DFT results

[r2SCAN+rVV10] 2H-PbI2 [P-3m1], (0001) surface: surface energy γ = 0.1 J m⁻²
[PBE] CaAgSb(011) surface [Pnma, no. 62]: surface energy γ = 0.7 J m⁻²
[r2SCAN+rVV10] MgHgO2 [R-3m], (01-12) surface: surface energy γ = 0.7 J m⁻²
[PBE] ScZr3(001) surface [I4/mmm, no. 139]: surface energy γ = 1.4 J m⁻²